Simulation summary

## aqueous oxidation of the Si-Si bond of SiH2(NH2)-SiH3 (a cluster model of silicon-rich nitride) by peracetic acid, multistep oxidation in 1 M etchant with 3 extra explicit solvent waters
ωB97M-V/C-PCM//B3LYP-D4 results
remark: this method missed its lab check
ΔG of the adduct intermediate with respect to the separate reactants at 25 °C: -14.4 kJ mol⁻¹
Gibbs energy of the second transition state relative to the separated reactants, 2 Si-O bonds form, Si-Si breaks and O-O breaks, 25 °C: 31.1 kJ mol⁻¹
G_rel of the product complex (25 °C, reference: infinitely separated reactants): -554.8 kJ mol⁻¹